DFT results

r2SCAN meta-GGA gives Sn4Ge2Si3C3 (Cm) an enthalpy of formation of 0.6 eV atom⁻¹.
HSEsol predicts that Li2Tl2SSe3 (C2) has a transverse acoustic velocity vT in polycrystalline form of 1.586 km s⁻¹ and a θD from elastic constants of 179.8 K.
r2SCAN meta-GGA predicts that PbSnRh10 (C2/m) has a unit cell dimension a of 7.785 Å, a b-axis lattice constant of 7.825 Å, a c lattice constant of 6.172 Å, a theoretical density of 12.61 g/cm3, an avg. NN distance rNN of 2.693 Å and a β angle of the conventional unit cell of 108.4 deg.
r2SCAN meta-GGA gives Cs2MgIBr3 (Immm) a theoretical density of 3.874 g/cm3, an avg. NN distance rNN of 2.988 Å, a unit cell dimension a of 5.442 Å, a b-axis lattice constant of 5.791 Å, a c lattice constant of 17.87 Å and an average nearest-neighbor distance for bromine atoms of 2.694 Å.
TM predicts that Sc4PSe3 (Pm-3m) (+1% (111) biaxial strain) has a cell volume per atom of 20 Å3/atom.
rVV10 gives Pt3SSe3Te2 (P3m1) a lowest optical-branch frequency at the BZ center (negative for an imaginary mode) of 23.57 cm⁻¹.
r2SCAN meta-GGA predicts that ZnTe (F-43m) has a unit cell dimension a of 6.114 Å, a theoretical density of 5.609 g/cm3, an avg. NN distance rNN of 2.647 Å, a shortest Zn nearest-neighbour distance of 2.647 Å and a distance from zinc to the furthest atom in its first coordination sphere of 2.647 Å. Experimentally, it has a = 6.101 Å (zincblende, 298 K) and a density of 5.636 g/cm³ (cubic, single crystal, 298 K).
DFT (PBEsol) predicts that PdAgTi4Zr6 (I4/mmm) has a cell volume per atom of 19 Å3/atom.
HSE06+D3(BJ) predicts that FeAs2O (Pmc21) (-3.6% axial strain along [100] at fixed cross-section) has a total magnetic moment per atom of 0.0 μB/atom.
HSE06 hybrid DFT predicts that MnLuNO (P4/mmm) (remark: not the ground state) has a lowest optical-branch frequency at the BZ center (negative for an imaginary mode) of 98.96 cm⁻¹.
DFT (PBEsol) gives δ-WN a θD from elastic constants of 513.5 K.
mBJ predicts that Cd6SeS5 (P-62m) has an average electron effective mass of 0.17 m0.
r2SCAN meta-GGA predicts that Al2In4PSb5 (P3m1) has a theoretical density of 5.050 g/cm3, an avg. NN distance rNN of 2.680 Å, a unit cell dimension a of 4.457 Å, a c lattice constant of 22.04 Å and an avg. NN distance at the Sb site (4 neighbors) of 2.768 Å.
r2SCAN meta-GGA gives AlInP2 (C2/m) a cell volume per atom of 18 Å3/atom.
r2SCAN meta-GGA gives RuWHfC (P-6m2) a calculated band gap of 0.0 eV.
DFT (PBEsol) gives RhPt3 (Pm-3m) a room-temperature resistivity of 8 μΩ·cm.
HSE06+D3(BJ) gives VWS3Te (P3m1) a calculated band gap of 0.0 eV.
DFT-LDA gives Sn2RuMgO6 (C2/m) a total magnetic moment per atom of 0.0 μB/atom.
DFT-LDA predicts that Co2Ca2BSi (Immm) has a cell volume per atom of 17 Å3/atom.
DFT (PBEsol) predicts that ZnMg4S4Te (I-4) has a lowest optical-branch frequency at the BZ center (negative for an imaginary mode) of 84.32 cm⁻¹.
PET-OMat-S (machine-learned potential) gives Cu3Mg2Ca (P4/mmm) a cell volume per atom of 18 Å3/atom.
r2SCAN meta-GGA gives In2Te (Cmcm) (+2% biaxial strain in the (100) plane, other dimensions held) an avg. NN distance rNN of 3.088 Å, a shortest Te nearest-neighbour distance of 3.066 Å and a distance from tellurium to the furthest atom in its first coordination sphere of 3.252 Å.
r2SCAN meta-GGA gives SrH2PbO2BrCl (Cm) a cell volume per atom of 19 Å3/atom.
rVV10 predicts that AlLuBr4Cl2 (C2) (remark: doubtful) has a hole conductivity effective mass (directional harmonic mean) of 1.518 m0.
HSE06 hybrid DFT predicts that MoSbAs (C2/m) has an enthalpy of formation of -0.1 eV atom⁻¹.
LDA+U gives InMnAgTe3 (P1) a largest local spin magnetic moment μ_spin of 4.448 Bohr magnetons.
PET-OMat-S (machine-learned potential) gives ZnPt2Rh (Cmmm) (-1.5% (001) biaxial strain) a strain energy of 7.998 meV atom⁻¹ and an average of the two in-plane principal stresses (tension taken as positive) of -5.806 GPa.
r2SCAN meta-GGA predicts that YLaO2Te (I4mm) has a cell volume per atom of 21 Å3/atom.
rVV10 predicts that AuH4WNS4 (I-4) has an average electron effective mass of 2.41 m0.
r2SCAN meta-GGA predicts that Al2Ag2La (I4/mmm) (-0.75% (110) biaxial strain) (remark: without LO-TO splitting) has a highest optical phonon frequency at Γ of 343 cm⁻¹.
N12 predicts that Ta4GeSiN2 (P-6m2) has a cell volume per atom of 13 Å3/atom.
HSE06 hybrid DFT gives VSn (I4/mmm) a cell volume per atom of 19 Å3/atom.